First-principles data

Compound & Symmetry & Case & Theory & Remark & Result \\
\hline
amorphous oxide with a metal composition of In:Ga:Zn = 1:1:4 & - & O atom (bonded to 1 In, 1 Ga and 1 Zn; 3.45 Å from the defect) at interstitial H (charge -1; as a hydroxyl; nearest metals Zn at 2.5 Å, Zn at 2.6 Å, In at 2.7 Å, In at 2.8 Å and Zn at 2.9 Å) & DFT (r2SCAN) & not checked against measurements; a learned potential made the glass; it may ionize in a larger cell; metals trap two of the electrons, and in HSE06 such forms are almost never as stable as charge +1; without the cell's charged background, about 0.2 eV higher per unit of positive charge; with the core hole its sign may differ & initial-state contribution to the O 1s binding energy shift from the average over O atoms in the defect-free film -0.35 eV; initial-state O 1s core-level shift (CLS) from the same atom's binding energy in the pristine structure -0.18 eV \\
a single Rh adatom on Si(100)-(2×1), with one OH and one H on each dimer, and every OH on the same side of the row & - & including any reaction with the surface & DFT (PBEsol) & the same calculation in r2SCAN+rVV10 missed its lab check; may include a change of the surface itself; an atom lies within the surface; it reacts with the surface, and a lower structure may well be missing & adsorption energy relative to the isolated gas-phase atom (positive = exothermic) 6.13 eV \\
amorphous SiO$_{2}$ with 4.1 OH/nm² & - & band of the C-H stretch of CH2 bonded to C and N (the lower in wavenumber of 2 such; one mode per cell) at the reacting site before the step O-H* + O-Hf(NEtMe)3* → (O)2Hf(NEtMe)2* + HNEtMe (earlier: Hf(NEtMe)4 binds at O-H and loses NEtMe as HNEtMe), slab model with a cell area of 1.5 nm² & rev-vdW-DF2 & one small patch, and a learned potential made the glass & bond length averaged over the stretching bonds 1.112 Å \\
cyclo[C(CH(CH$_{2}$)(CH$_{3}$))CHCHC(CH$_{3}$)CHCH]_ad → cyclo[C(C(CH$_{2}$)(CH$_{3}$))CHCHC(CH$_{3}$)CHCH]_ad + H_ad on the (10$\bar{1}$5) surface of Ru & - & - & harmonic transition-state theory on rev-vdW-DF2 & this method missed its lab check on barriers & log10(k$_{f}$/s⁻¹) at 200 °C 10.4; log10(k$_{f}$/s⁻¹) at 300 °C 10.8; log10(k$_{f}$/s⁻¹) at 400 °C 11.1; log10 of the reverse rate coefficient in s⁻¹ per surface site at 300 °C, for unit coverages of the reacting species 4.0 \\
ZrAl & Cmcm & 0.2 at% Zr above stoichiometry & r2SCAN + transition-state theory with r2SCAN vibrations & this method missed its lab check on diffusion in compounds; a lower path may exist & activation energy for net-transport (non-tracer) diffusion of whole formula units along the b axis at 300 °C 4.22 eV; lg(D$_{∥b}$/(cm²/s)) for net, non-tracer transport of complete formula units, T = 100 °C -58.6; lg(D$_{∥b}$/(cm²/s)) for net, non-tracer transport of complete formula units, T = 300 °C -38.7; lg(D$_{∥b}$/(cm²/s)) for net, non-tracer transport of complete formula units, T = 400 °C -33.2; Arrhenius prefactor for net mass transport of formula units along [010], non-tracer diffusivity 0.02 cm²/s; activation volume of the effective mass-transport diffusion coefficient of complete formula units, non-tracer, ∥ b 0.11 atomic volumes \\
SiIN(C(CH$_{3}$)(NCH$_{3}$))(CH$_{3}$)* → Me-amd* + SiI* on the Ru/Si-terminated (110) surface of CsCl-type RuSi & - & Me-amd: N,N'-dimethylacetamidinate & optB88-vdW//rev-vdW-DF2 & not checked against measurements & ΔE$_{r}$ (each adsorbed species calculated separately) 0.49 eV \\
aqueous equilibrium [B(OH)4]⁻ + C6H6O2 ⇌ [B(C6H4O2)(OH)2]⁻ + 2 H2O & - & ligand, in any protonation state: catecholate & DLPNO-CCSD(T)/CBS//B3LYP-D4 plus ωB97M-V/SMD solvation with no outer waters & not checked against measurements, and ωB97M-V/SMD's mean absolute error on binding constants is 8.1 log units & logarithmic equilibrium constant log K at 25 °C 7.8 \\
amorphous oxide with a metal composition of In:Ga:Zn = 1:1:2 & - & O atom (bonded to 1 In, 1 Ga and 2 Zn; 3.35 Å from the defect) at an O vacancy holding one H (charge +1; as H on metal; the missing O was bonded to 2 In and 2 Zn; nearest metals In at 1.9 Å, Zn at 2.5 Å, In at 2.6 Å, Zn at 3.0 Å and Zn at 3.4 Å) & LAK on r2SCAN geometries & such values missed their lab check; a learned potential made the glass & ¹⁷O quadrupolar coupling constant C_Q 4.04 MHz \\
gaseous Si(OH)2(OMe) & - & name: dihydroxo(methoxo)silicon & ωB97X-D3(BJ) & - & zero point energy (ZPE) 1.930 eV \\
HfO$_{2}$ (polar orthorhombic Pca2₁) doped with Sc on 6.25% of the cation sublattice and charge-balanced by vacancies on 1.56% of O sites & - & (001) film, -3% epitaxial strain, one Hf$_{30}$Sc$_{2}$O$_{63}$ SQS supercell & DFT (r2SCAN) & not checked against measurements & direction-averaged clamped-strain static permittivity 19.5; low-frequency dielectric constant along the growth direction at constant strain 21.4; mean high-frequency relative permittivity 4.70; ε$_{11}$^S (static, a = long axis) 17.2; static relative permittivity ε$_{r}$ along the b axis at constant strain 19.8; static relative permittivity ε$_{r}$ along the polar c-axis at constant strain 21.4 \\
amorphous Al$_{2}$O$_{3}$ with 7.2 OH groups/nm² & - & In atom (bonded to 3 Cl, and to 3 O of the surface) of intact adsorbed InCl3, surface concentration Γ = 0.90 nm⁻² & r2SCAN on r2SCAN+rVV10 geometries & one small patch, and a learned potential made the glass; the surface is metastable, as it has a lower form; a bond of the surface opens & Q$_{Bader}$ of In (ground state) 1.82 e; Bader charge on core-ionised In, counting the hole's positive charge 2.19 e; Bader electron gain ΔN of the adsorbate in response to core ionization (overestimates the transferred charge) 0.26 \\
ligand redistribution TaF$_{5}$(g) + SiH(CH$_{3}$)$_{3}$(g) → TaHF$_{4}$(g) + SiF(CH$_{3}$)$_{3}$(g) & - & - & ωB97X-D3(BJ) & - & reacting Ta-F bond length in reactant 1 1.85 Å; Ta-F Mayer BO (reacting bond, reactant 1) 1.07; q$_{Hirshfeld}$(Ta) in the first reactant 1.04 e; R_Si–H (reacting bond in reactant 2) 1.49 Å; Mayer bond index for the Si-H bond that reacts in the second reactant 0.94; charge on the silicon centre in the second reactant by Hirshfeld partitioning 0.36 e \\
reactant complex of the gas-phase oxidative addition Ir(acac)(CO) + H2 → IrH2(acac)(CO) & - & singlet; acac: acetylacetonate & ωB97X-D3(BJ) & - & entropy relative to the separated reactants at 298 K and 1 bar -74.9 J/(mol K); Hirshfeld fragment charge (first reactant) 0.02 e \\
bare W(110) & - & (cyclopentadienyl)tris(dimethylamido)hafnium adsorbed on a full inhibitor layer of benzenethiol (bound by PhSH → C6H5* + S* + ½ H2; 2.0 per nm²), 1.48 nm² cell & rev-vdW-DF2//r2SCAN+rVV10 & not checked against measurements & E$_{ads}$ of the molecule (negative = bound) -0.89 eV \\
amorphous In-Ga-Zn oxide (In:Ga:Zn = 2:1:3) & - & Zn atom (bonded to 4 O; 3.74 Å from the defect) at an O vacancy (charge +2; the missing O was bonded to 1 In and 2 Zn; nearest metals Zn at 2.2 Å, Zn at 2.3 Å, In at 2.4 Å, Zn at 3.1 Å and In at 3.1 Å) & DFT (r2SCAN) & not checked against measurements; a learned potential made the glass; without the cell's charged background, about 0.2 eV higher per unit of positive charge; with the core hole its sign may differ & initial-state contribution to the Zn 1s binding energy shift from the average over Zn atoms in the defect-free film 0.30 eV; initial-state Zn 1s core-level shift (CLS) from the same atom's binding energy in the pristine structure 0.34 eV \\
single adatom of Al at a step of type A (square microfacet) on Pt(111) & - & - & r2SCAN+rVV10 & this method missed its lab check on barriers; the slab's magnetism may be an artefact & activation energy for adatom hopping on the upper terrace 0.258 eV; barrier to adatom hopping along the ascending step edge, on the lower terrace side 0.793 eV; step-descent barrier by hopping, from the upper step edge 0.487 eV; ES barrier for descent by hopping, E$_{saddle}$(step) − E$_{saddle}$(terrace) 0.185 eV; interlayer diffusion barrier by the exchange (push-out) mechanism, from the upper step edge 0.247 eV; Ehrlich–Schwöbel barrier via atomic exchange (saddle-point energy at the step minus that on the terrace) -0.055 eV \\